Calculated properties

Q: What does GGA-PBEsol give for Ag2ZnSnS4 (I-42m) (+0.5% biaxial strain in the (001) plane) (remark: without LO-TO splitting)?
A: The top zone-centre optical mode is 327 cm-1.

Task: estimate the GGA-PBEsol result for LiInSe2 (P-4m2).
Answer: average electron effective mass 0.15 mₑ

Q: What does GGA-PBEsol give for Zn$_{2}$BN$_{2}$Cl (C2/c, no. 15)?
A: The bulk modulus B is 91 GPa.

Task: estimate the N12 result for CaGa$_{3}$Al$_{4}$ (P4/mmm, no. 123).
Answer: heat of formation -0.13 eV/atom